Computed values

According to r2SCAN+rVV10, a neutral V$_{\mathrm{Rb}}$ center (12-fold site) in Rb$_3$NiO$_2$ (P4$_1$2$_1$2) (24-atom cell, from the pure elements) has an E$_{form}$ of 0.73 eV. At the DFT (LDA) level, a neutral Zn vacancy in ZrMoZn4 (F-43m) (24-atom cell, from the pure elements) (remark: doubtful: it includes the strain energy of another functional's geometry) shows an E$_{form}$ of 2.23 eV. At the MACE-MPA-0 (machine-learned potential) level, a neutral Au vacancy (8-fold site) in LaAu5Ga2Sn (P4/mmm) (36-atom cell, from the pure elements) shows an E$_{form}$ of 0.61 eV. At the DFT (PBEsol) level, a neutral V$_{\mathrm{S}}$ center (site 2 of 8) in a sheet of TiMo$_4$S$_8$Se$_2$ (30-atom cell, from the pure elements) shows an E$_{form}$ of 2.76 eV. At the DFT (PBEsol) level, a neutral As$_{\mathrm{Ga}}$ center (next to 3 P and 1 Sb) in ordered GaP$_{0.25}$As$_{0.25}$Sb$_{0.5}$ (R3m) (32-atom cell, from the pure elements) shows an E$_{form}$ of 1.57 eV. At the N12 level, a neutral V$_{\mathrm{Mo}}$ center in ordered W$_{0.875}$Mo$_{0.125}$ (R-3m) (32-atom cell, Mo-rich) (remark: doubtful: it includes the strain energy of another functional's geometry) shows an E$_{form}$ of 3.53 eV. According to hybrid DFT (HSE06), a neutral V$_{\mathrm{Hf}}$ center (next to 6 C) in Hf$_3$AlCN (P-3m1) (48-atom cell, from the pure elements) (remark: doubtful: it includes the strain energy of another functional's geometry) has an E$_{form}$ of 8.13 eV. According to MACE-MPA-0 (machine-learned potential), a neutral N vacancy (next to 4 Sc) in CaSc2SiN4 (Cmcm) (48-atom cell, from the pure elements) has an E$_{form}$ of 3.84 eV. At the DFT (LDA) level, a neutral Cu$_{\mathrm{Pt}}$ center in PtPd$_4$Cu$_3$ (Pmma) (32-atom cell, from the pure elements) (remark: doubtful: it includes the strain energy of another functional's geometry) shows an E$_{form}$ of 0.23 eV. According to hybrid DFT (HSE06), a neutral Ge$_{\mathrm{In}}$ center in InNiGe (F-43m) (24-atom cell, from the pure elements) (remark: doubtful: it includes the strain energy of another functional's geometry) has an E$_{form}$ of 0.03 eV. At the DFT (PBEsol) level, a neutral Si-on-Ni antisite in SmNi2Si2 (I4/mmm) (25-atom cell, from the pure elements) shows an E$_{form}$ of 0.43 eV. At the DFT (r2SCAN) level, a neutral V$_{\mathrm{O}}$ center (site 3 of 3) in ordered Hf$_{0.75}$Zr$_{0.25}$O$_2$ (C2/m) (36-atom cell, from the pure elements) (remark: doubtful: two programs disagree under PBEsol) shows an E$_{form}$ of 7.26 eV. At the MS-B86bl level, a neutral V$_{\mathrm{Te}}$ center (site 2 of 4) in HfSnS$_2$Te$_2$ (P3m1) (36-atom cell, from the pure elements) (remark: doubtful: it includes the strain energy of another functional's geometry) shows an E$_{form}$ of 2.52 eV. At the PET-OMat-S (machine-learned potential) level, a neutral V$_{\mathrm{Zr}}$ center in MgZrRhIn (F-43m) (32-atom cell, from the pure elements) shows an E$_{form}$ of -0.23 eV. According to hybrid DFT (HSE06), a neutral Ga-on-Si antisite in PtGaSi (P4/nmm) (24-atom cell, from the pure elements) (remark: doubtful: it includes the strain energy of another functional's geometry) has an E$_{form}$ of -0.16 eV. At the PET-OMat-S+D3(BJ) (machine-learned potential) level, a neutral Hf$_{\mathrm{i}}$ center in ordered Hf$_{0.5}$Zr$_{0.5}$S$_{0.5}$Se$_{1.5}$ (P2/m) (24-atom cell, from the pure elements) shows an E$_{form}$ of -1.72 eV. At the hybrid DFT (HSE06) level, a neutral V$_{\mathrm{Ta}}$ center (17-fold site) in Ta$_3$GeN (Cmcm) (30-atom cell, from the pure elements) (remark: doubtful: it includes the strain energy of another functional's geometry) shows an E$_{form}$ of 2.05 eV. At the hybrid DFT (HSE06) level, a neutral V$_{\mathrm{Al}}$ center in MgPt$_9$Al$_2$ (P4/mmm) (48-atom cell, from the pure elements) (remark: doubtful: it includes the strain energy of another functional's geometry) shows an E$_{form}$ of 4.13 eV. At the MACE-MPA-0 (machine-learned potential) level, a neutral Sb vacancy in SbN2Te2 (P-1) (35-atom cell, from the pure elements) (remark: doubtful: it includes the strain energy of another functional's geometry) shows an E$_{form}$ of 0.26 eV. According to hybrid DFT (HSE06), a neutral Cl vacancy in Cs2SnCl6 (P-3m1) (27-atom cell, from the pure elements) has an E$_{form}$ of 2.16 eV. According to OFR2, a neutral Ti$_{\mathrm{Sn}}$ center in ScTiSnN (P6$_3$mc) (32-atom cell, from the pure elements) (remark: doubtful: it includes the strain energy of another functional's geometry) has an E$_{form}$ of 1.18 eV. At the PET-OMAD-S (machine-learned potential) level, a neutral S-site vacancy (V_S) in Pt3TeSSe4 (P3m1, no. 156) (36-atom cell, from the pure elements) (remark: doubtful: it includes the strain energy of another functional's geometry) shows an E$_{form}$ of 1.47 eV. At the DFT (PBEsol) level, a neutral Rh-on-Si antisite in Ti2Rh5Si (Pbam) (32-atom cell, from the pure elements) shows an E$_{form}$ of 3.13 eV. At the SevenNet-l3i5 (machine-learned potential) level, a neutral V$_{\mathrm{In}}$ center (site 3 of 4) in In$_4$Ga$_2$P$_3$As$_3$ (Pm) (24-atom cell, from the pure elements) shows an E$_{form}$ of 1.71 eV. At the MS0 level, a neutral Li$_{\mathrm{i}}$ center in IrInO$_4$ (P2$_1$/c) (24-atom cell, from the pure elements) (remark: doubtful: it includes the strain energy of another functional's geometry) shows an E$_{form}$ of -2.44 eV. According to DFT (PBEsol), a neutral V$_{\mathrm{Sn}}$ center (site 1 of 2) in MgFeSn$_2$O$_6$ (R3) (40-atom cell, from the pure elements) has an E$_{form}$ of 1.47 eV. According to DFT (PBEsol), a neutral Al$_{\mathrm{Pb}}$ center (site 2 of 2) in NaAlPb$_2$O$_6$ (R3) (40-atom cell, from the pure elements) has an E$_{form}$ of -2.62 eV. At the SCAN level, a neutral C$_{\mathrm{i}}$ center in Ta$_2$Pt$_9$Al (P4/mmm) (24-atom cell, from the pure elements) (remark: doubtful: it includes the strain energy of another functional's geometry) shows an E$_{form}$ of 2.35 eV. At the r2SCAN+SOC level, a neutral V$_{\mathrm{Sn}}$ center (site 2 of 6) in ordered Sn$_{0.6}$Ge$_{0.4}$ (Cm) (30-atom cell, Ge-rich) (remark: doubtful: it includes the strain energy of another functional's geometry) shows an E$_{form}$ of 2.17 eV. At the PET-MAD-S 1.6 (machine-learned potential) level, a neutral H$_{\mathrm{i}}$ center in TaPt$_2$ (Immm) (27-atom cell, Ta-rich) shows an E$_{form}$ of 0.59 eV. At the DFT (PBEsol) level, a neutral Li$_{\mathrm{i}}$ center in TiHf$_2$NbO$_8$ (Cmmm) (24-atom cell, from the pure elements) shows an E$_{form}$ of -0.52 eV. According to DFT (r2SCAN), a neutral Cs vacancy in Cs2ZrCl4Br2 (C2/m) (36-atom cell, from the pure elements) has an E$_{form}$ of 5.86 eV.